Calculated properties

Compound & Symmetry & System & Functional & Remark & Density of states within about 0.4 eV of the Fermi energy [states/eV per atom] \\
\hline
Sc$_4$InS$_2$ & Cmcm & - & HISS & - & 0.458 \\
Au$_7$Ag$_5$ & C2/m & indium substitutional on silver (In$_{\mathrm{Ag}}$) (next to 5 Ag and 7 Au), 1-in-15 replacement & r2SCAN+rVV10+SOC & doubtful & 0.244 \\
Zn & R$\bar{3}$m & substitutional cadmium atom (Cd$_{\mathrm{Zn}}$) (site 1 of 2), 16.7% Cd doping & r2SCAN & - & 0.250 \\
MgZrPd & P31m & neutral missing palladium atom (v$_{\mathrm{Pd}}$) (6-fold site), 27-atom host supercell & HSE06 & - & 0.642 \\